DFT results

ordered Sc0.5Al0.5N [R-3m, No. 166], (10-10)-oriented surface, 4.4 Å slab | GGA-PBE | surface formation energy 2.53 J/m^2